When Ba2InAlO5 (space group Imma) is calculated with HSE, the net spin moment is 0.00 μ_B/atom.

When Ru8C8H (space group P-6m2) (no spin) is calculated with r²SCAN, the formation energy per atom is 0.68 eV/atom.

We ran HSEsol on Al31Sn16SbTe16 (space group P2) and found that its formation energy per atom is -0.14 eV/atom.

We ran r²SCAN on the (131) surface of Ti-Ir compound TiIr (space group Cmcm) and found that its E_surf is 2.24 J m-2.

We ran HSE on BeF2 (space group Cm) and found that its calculated direct band gap is 10.39 eV.

We ran r²SCAN on AgGeF5 (space group C2/c) and found that its V/N is 14.9 Å3/atom.

We ran HSEsol on TlAg4Zn8Al3Te16 (space group P-4m2) and found that its calculated Eg^SOC is 1.25 eV, its density ρ is 5.81 g cm⁻³ and its energy relative to the most stable decomposition products is 10 meV per atom.

When CdSe (space group Pa-3) is calculated with HSE, the calculated band-gap energy is 0.84 eV. When CdSe (P63mc) is measured, the band gap is 1.8 eV (295 K).

We ran HSE on Rb2GeO3 (space group Cmc21) (no spin) and found that its formation energy per atom is -1.74 eV/atom.

When Be18ScHf17NbTe18 (space group Pmm2) is calculated with r²SCAN, the V/N is 21.0 Å3/atom.

When magnesium indium telluride (MgIn4Te4) (space group R-3m) is calculated with r2SCAN+rVV10, the net spin moment is 0.00 μ_B/atom.

When lithium strontium aluminum nitride (LiSrAlN2) (space group P21/c) is calculated with a fit to the RPA's screening (on r2SCAN's bands), the inverse screening length is 1.33 Å⁻¹.

We ran r²SCAN on cobalt gallium germanide (Co5Ga2Ge2) (space group R-3m) and found that its V/N is 12.5 Å3/atom.

When Ca6Fe5Ge5O24 (space group I41/a) is calculated with r2SCAN+U, the formation energy per atom is -2.38 eV/atom.

We ran HSE on Sm3Sc(HO2)(SeO4)4(OH)3·4H2O (space group P1) (remark: 4f levels left out) and found that its calculated direct band gap is 4.65 eV and its calculated Eg^SOC is 4.57 eV.

We ran r2SCAN+rVV10 on sodium tellurate dihydrate (space group C2/m) and found that its V/N is 10.0 Å3/atom.

We ran r²SCAN on the Pt-Cu-Ag compound Pt2CuAg (space group R-3m) and found that its density ρ is 15.73 g cm⁻³, its energy relative to the most stable decomposition products is 2 meV per atom, its cohesive energy of the solid is 4.66 eV/atom and its density of states at the Fermi level is 0.38 per eV per atom.

When the (001) surface of AgCu2NbTe4 (space group P-42m) is calculated with r2SCAN+rVV10, the VBM depth below vacuum is 4.46 eV.

When ordered In0.25Al0.75Sb (space group P-4m2) is calculated with r2SCAN+rVV10, the calculated direct band gap is 1.19 eV.

We ran r2SCAN+rVV10 on the (0001) calcium perrhenate surface (space group P-3m1) and found that its VBM depth below vacuum is 9.13 eV.

When Na6WO4(O2)2 (space group Fd-3m) is calculated with r²SCAN, the formation energy per atom is -1.49 eV/atom.

We ran r2SCAN+U on Mg2NiMnO4 (space group P4/mmm) and found that its V/N is 9.7 Å3/atom.

When strontium zinc germanide (Sr4Zn4Ge19) (space group I-43m) is calculated with r²SCAN, the rigidity modulus is 39 GPa and the Young's modulus of elasticity is 97 GPa.

When the (311) surface of Rh-Pd-Au-In compound RhPdAuIn2 (space group Cmmm) is calculated with r²SCAN, the E_surf is 1.03 J m-2.

When GdCu8Cd3GaGe3Te4Se12 (space group Pm) is calculated with r2SCAN+rVV10 (remark: the magnetic order is undecided), the net spin moment is 0.22 μ_B/atom.

We ran r²SCAN on the (112) Pb2CdS2F2 surface (space group P42/nmc) and found that its E_surf is 0.34 J m-2.

When NaAgMoO4 (space group Imma) is calculated with HSE, the calculated band-gap energy is 3.77 eV.

We ran r²SCAN on β-tungsten and found that its formation energy per atom is 0.11 eV/atom.

We ran r²SCAN on Na2BaCrO5 (space group I4/mcm) and found that its V/N is 14.8 Å3/atom.

When KSr7Al4Nb4O24 (space group P-43m) is calculated with r²SCAN, the bulk modulus is 182 GPa.

When hafnium rhenium nitride (HfReN3) (space group Cmcm) is calculated with r²SCAN, the formation energy per atom is -0.80 eV/atom.

We ran r2SCAN+rVV10 on potassium manganate(VII) (space group Pnma) (no spin) and found that its formation energy per atom is -1.60 eV/atom. As measured, KMnO4 (Pnma) has a formation enthalpy of -813.4 kJ/mol (298 K).